Formula, System, Functional, Remark, Thermodynamic transition level ε(+5/+4) relative to the valence band maximum of amorphous InGaZnO4 [eV]
C_O + H near the interface of amorphous Al2O3 on amorphous InGaZnO4, "d_int = 3.5 Å (in a-InGaZnO4, from interface #2)", r2SCAN, one site in one model; one charge is only metastable; the passivant doesn't stay bonded at the defect; includes a wider rearrangement of the stack; an unsure charge correction; the same calculation in HSE06 missed its lab check, 3.17